r2SCAN+rVV10 run on cubic SrTiO3, (110)-oriented surface finished: surface energy = 1.46 J/m2
DFT-r2SCAN run on Cr4Re in I4/m, (101) surface finished: surface energy = 2.98 J/m2
DFT-r2SCAN run on ZrNbPd6 in P4/mmm, (113) surface finished: surface energy = 1.64 J/m2
DFT-r2SCAN run on Mn4Fe3Al in C2/m, (100) surface finished: surface energy = 2.03 J/m2
DFT-r2SCAN run on Hf2Ni6Pt in C2/m, (26-1)-oriented surface, spin-paired calculation finished: surface energy = 2.23 J/m2
DFT-r2SCAN run on Mg2CdWO6 in R3, (0001)-oriented surface finished: surface energy = 1.05 J/m2
DFT-r2SCAN run on BaPd3Tl2 in P6mm, (10-10) surface finished: surface energy = 0.87 J/m2
DFT-r2SCAN run on Y5Nb2O12 in P-1, (001) surface finished: surface energy = 1.09 J/m2
r2SCAN+U run on Mo2O3 in R-3c, (0001)-oriented surface finished: surface energy = 1.52 J/m2
DFT-r2SCAN run on rock-salt InAs in Fm-3m, (100) surface finished: surface energy = 0.42 J/m2 [experiment: InAs (F-43m): surface energy 0.43 J/m² (single crystal, (110) face, indentation)]
DFT-r2SCAN run on Ba5Al6O14 in Cmc2_1, (001)-oriented surface (remark: may be polar) finished: surface energy = 0.91 J/m2
DFT-r2SCAN run on Ti2SiC in P6_3/mmc, (10-10)-oriented surface finished: surface energy = 1.93 J/m2
DFT-r2SCAN run on Ni2GaS3 in Cc, (101) surface finished: surface energy = 0.59 J/m2
DFT-r2SCAN run on Au2SiO3 in P2_12_12_1, (011)-oriented surface finished: surface energy = 0.33 J/m2
r2SCAN+rVV10 run on MgCdSe2 in P-4m2, (113)-oriented surface finished: surface energy = 0.69 J/m2
DFT-r2SCAN run on CuCdGaSe3 in Cm, (112)-oriented surface finished: surface energy = 0.39 J/m2
r2SCAN+U run on ilmenite-type MgGeO3 in R-3, (10-17) surface finished: surface energy = 1.31 J/m2
DFT-r2SCAN run on Pd12InBi3 in P4/mmm, (114)-oriented surface finished: surface energy = 0.99 J/m2
r2SCAN+rVV10 run on rock-salt PbSe in Fm-3m, (210) surface finished: surface energy = 0.45 J/m2
DFT-r2SCAN run on BaZn3Sn in I4mm, (001) surface finished: surface energy = 0.81 J/m2
DFT-r2SCAN run on B82-Zr2Al in P63/mmc, (11-20) surface finished: surface energy = 1.79 J/m2
DFT-r2SCAN run on Zr2Se2S in C2/m, (001) surface finished: surface energy = 0.52 J/m2
DFT-r2SCAN run on orthorhombic W2C, (111)-oriented surface finished: surface energy = 2.82 J/m2
DFT-r2SCAN run on Ag16Ge7SiO24 in P1, (311)-oriented surface (remark: may be polar) finished: surface energy = 0.68 J/m2